DFT results

Crystal & Symmetry & Theory & Remark & Energy relative to the composition-weighted average of LaTaO$_{4}$ and ScTaO$_{4}$ in their Cmc21 forms [meV/atom] \\
\hline
LaScTa2O8 & Cm & DFT (PBEsol) & doubtful: the cell and its end members may not have kept one structure & 14.29 \\